compound & symmetry & case & functional & remark & result \\
\hline
trigonal scandium titanium bismuth phosphide ScTi$_3$Bi$_2$P$_2$ & #156 & - & DFT-LDA & - & DOS near E$_F$ (about ±0.2 eV) 0.718 states/eV per atom; shear modulus (VRH average) 44.14 GPa; modulus of elasticity (Hill average) 116.9 GPa; C$_{11}$ 140.4 GPa; C$_{12}$ 99.99 GPa; C$_{13}$ 87.96 GPa \\
monoclinic intermetallic FePt$_2$Co$_6$ & #12 & - & DFT (PBEsol) & - & DOS near E$_F$ (about ±0.2 eV) 1.061 states/eV per atom; electron spin polarization in an energy window around E$_F$ -60.25 %; maximum local spin moment 2.631 μ_B \\
tetragonal intermetallic Hf$_2$Sn & #139 & - & MN15-L & doubtful: the average over energy may be far from the value at the Fermi level itself, and can even change the other way & DOS near E$_F$ (about ±0.2 eV) 0.465 states/eV per atom \\
SnGeSi2N4 & I-4 & - & DFT-LDA & - & DOS near E$_F$ (about ±0.2 eV) 0.150 states/eV per atom \\
NbRuCoTi & F-43m & - & DFT (PBEsol) & not the ground state & DOS near E$_F$ (about ±0.2 eV) 0.755 states/eV per atom; Fermi velocity averaged over the Fermi surface 3.204 10⁵ m/s; electron spin polarization in an energy window around E$_F$ 19.46 %; shear modulus (VRH average) 64.86 GPa; modulus of elasticity (Hill average) 177.0 GPa; C$_{11}$ 283.3 GPa \\
Pb2CoWO6 & C2/m & - & DFT (r2SCAN) & - & DOS near E$_F$ (about ±0.2 eV) 0.337 states/eV per atom; electron spin polarization in an energy window around E$_F$ -100 %; maximum local spin moment 2.705 μ_B \\
trigonal molybdenum cobalt nickel silicide Mo$_3$Co$_2$NiSi$_3$ & #156 & - & mBEEF & - & DOS near E$_F$ (about ±0.2 eV) 0.556 states/eV per atom \\
tetragonal intermetallic NbMoAl$_6$ & #123 & -3% uniaxial deformation along [001] & mBEEF & - & DOS near E$_F$ (about ±0.2 eV) 0.461 states/eV per atom; total energy per atom referenced to zero strain 10.37 meV per atom; uniaxial tensile stress (negative in compression) -7.309 GPa \\
rhombohedral intermetallic Ta$_2$Mn$_3$Co & #166 & - & SCAN & - & DOS near E$_F$ (about ±0.2 eV) 0.991 states/eV per atom \\
tetragonal intermetallic NbCu$_4$ & #87 & - & DFT-LDA & - & DOS near E$_F$ (about ±0.2 eV) 0.656 states/eV per atom \\
rhombohedral AsBiLaLu & #160 & - & DFT-LDA & - & DOS near E$_F$ (about ±0.2 eV) 0.178 states/eV per atom; Fermi velocity averaged over the Fermi surface 5.459 10⁵ m/s \\
tetragonal Cu$_2$GePY & #107 & - & optB88-vdW & - & DOS near E$_F$ (about ±0.2 eV) 0.455 states/eV per atom \\
ZrAgAl & P-62m & on the lattice of ZrPtAl & DFT (r2SCAN) & doubtful: it relaxed to a cell whose proportions differ from the given one's by over 8% & DOS near E$_F$ (about ±0.2 eV) 0.449 states/eV per atom; shear modulus (VRH average) 58.13 GPa; modulus of elasticity (Hill average) 154.8 GPa; C$_{11}$ 217.2 GPa; C$_{12}$ 97.49 GPa; C$_{13}$ 141.2 GPa \\
tetragonal calcium iron carbide CaFe$_2$C$_2$ & #139 & external pressure of 2 GPa & DFT (PBEsol) & - & DOS near E$_F$ (about ±0.2 eV) 0.554 states/eV per atom \\
orthorhombic strontium cobalt boride SrCo$_2$B$_2$ & #70 & - & DFT (r2SCAN) & - & DOS near E$_F$ (about ±0.2 eV) 0.238 states/eV per atom \\
TaRhCu2 & Pmmn & - & DFT (r2SCAN) & - & DOS near E$_F$ (about ±0.2 eV) 0.474 states/eV per atom \\